CoMnO₂(BO₃) in C2 was studied in r2SCAN+U, where its average volume per atom equals 8 Å^3/atom.